Calculated properties

Compound; Space group; System; Method; Average distance between the defect O atom and 2 neighboring Si atoms [Å]; net spin magnetic moment [μ_B]
4H-SiC; P63mc; Cl on C's site next to interstitial O, 4H polytype, charge 0, Cs symmetry; r2SCAN meta-GGA; 1.692; 1